P at infinite dilution in NiPt3Si4 (P21/m) was studied in r2SCAN (remark: it replaces Si), where its dissolution energy at saturation equals 0.84 eV and its ΔV equals 0.7 Å³ per solute atom.

Within r2SCAN, As at infinite dilution in MnP-type PdSi (remark: it replaces Si) is found to have a dissolution energy at saturation of 0.91 eV and a ΔV of 3.7 Å³ per solute atom.

Within r2SCAN, a dilute Sr solute in Y3Rh2Si3 (Cmcm) (remark: it replaces Y) is found to have a dissolution energy at saturation of 0.80 eV and a ΔV of 6.8 Å³ per solute atom.

Within r2SCAN, As at infinite dilution in YSi2 (P6/mmm) (remark: it replaces Si) is found to have a dissolution energy at saturation of 1.71 eV, a ΔV of 9.5 Å³ per solute atom and a strongest solute–vacancy binding energy among neighboring sites of 0.46 eV.

Within r2SCAN, Si at infinite dilution in hexagonal MnPtGa (remark: it replaces Ga) is found to have a dissolution energy at saturation of 0.00 eV and a ΔV of -2.4 Å³ per solute atom.

Within r2SCAN, Fe at infinite dilution in B2 NiAl (Pm-3m) (remark: it replaces Ni) is found to have a dissolution energy at saturation of 0.20 eV, a ΔV of 0.7 Å³ per solute atom and an impurity moment μ_imp of 1.5 μB.

Cu at infinite dilution in Mn23C6 (Fm-3m) was studied in r2SCAN (remark: it replaces Mn), where its dissolution energy at saturation equals -0.31 eV and its ΔV equals 0.2 Å³ per solute atom.

Within r2SCAN, Sr at infinite dilution in B20 MnSi (P213) (remark: it replaces Mn) is found to have a dissolution energy at saturation of 6.28 eV and a ΔV of 20.3 Å³ per solute atom.

S at infinite dilution in MnP-type NiSi was studied in r2SCAN (remark: it replaces Si), where its dissolution energy at saturation equals 1.69 eV and its ΔV equals 2.0 Å³ per solute atom.

A dilute Ag solute in Ni4GeSi3 (P21/m) was studied in r2SCAN (remark: it replaces Si), where its dissolution energy at saturation equals 1.26 eV and its ΔV equals 5.4 Å³ per solute atom.

A dilute Ag solute in Cu3Al (Pmmn) was studied in r2SCAN (remark: it replaces Cu), where its dissolution energy at saturation equals 0.58 eV and its ΔV equals 6.4 Å³ per solute atom.

Sb at infinite dilution in cubic antiperovskite Mn3CuN was studied in r2SCAN (remark: it replaces Cu), where its dissolution energy at saturation equals 0.56 eV, its ΔV equals 10.6 Å³ per solute atom and its impurity moment μ_imp equals -0.1 μB.

Within r2SCAN, Ni at infinite dilution in CsCl-type RuAl (remark: it replaces Ru) is found to have a dissolution energy at saturation of 0.14 eV and a ΔV of -2.6 Å³ per solute atom.

Within r2SCAN, Cu at infinite dilution in AlB2-type ZrB2 (remark: it replaces B) is found to have a dissolution energy at saturation of 1.14 eV, a ΔV of 9.1 Å³ per solute atom and a strongest solute–vacancy binding energy among neighboring sites of 0.38 eV.

Within r2SCAN, a dilute Sb solute in SrPtGe (P213) (remark: it replaces Ge) is found to have a dissolution energy at saturation of 0.26 eV and a ΔV of 10.0 Å³ per solute atom.

Within r2SCAN, Si at infinite dilution in Rh2Al5 (P63/mmc) (remark: it replaces Al) is found to have a dissolution energy at saturation of 0.45 eV and a ΔV of -1.3 Å³ per solute atom.

Ni at infinite dilution in SrRuO3 (R-3c) was studied in r2SCAN (remark: it replaces Ru), where its dissolution energy at saturation equals -0.06 eV, its ΔV equals -1.1 Å³ per solute atom and its impurity moment μ_imp equals 1.7 μB.

Within r2SCAN, Al at infinite dilution in Ba4Rh3NbO12 (R-3m) (remark: it replaces Rh) is found to have a dissolution energy at saturation of 0.17 eV and a ΔV of -2.6 Å³ per solute atom.

Mn at infinite dilution in Y3Mg7Ru (P63/mmc) was studied in r2SCAN (remark: it replaces Mg), where its dissolution energy at saturation equals 0.36 eV, its ΔV equals -6.4 Å³ per solute atom and its impurity moment μ_imp equals 4.3 μB.

Rh at infinite dilution in L12 FeNi3 was studied in r2SCAN (remark: it replaces Ni), where its dissolution energy at saturation equals 0.08 eV, its ΔV equals 4.5 Å³ per solute atom and its impurity moment μ_imp equals 0.7 μB.

Mn at infinite dilution in kotulskite (PdTe) (P63/mmc) was studied in r2SCAN (remark: it replaces Pd), where its dissolution energy at saturation equals 0.39 eV, its ΔV equals 3.6 Å³ per solute atom and its impurity moment μ_imp equals 4.1 μB.

As at infinite dilution in Sc5Ge4 (Pnma) was studied in r2SCAN (remark: it replaces Ge), where its dissolution energy at saturation equals -0.02 eV and its ΔV equals 2.3 Å³ per solute atom.

Within r2SCAN, Ni at infinite dilution in TiSb2 (I4/mcm) (remark: it replaces Ti) is found to have a dissolution energy at saturation of 1.77 eV and a ΔV of -0.9 Å³ per solute atom.

Within r2SCAN, Al at infinite dilution in orthorhombic PtSi (remark: it replaces Si) is found to have a dissolution energy at saturation of -0.13 eV and a ΔV of 0.0 Å³ per solute atom.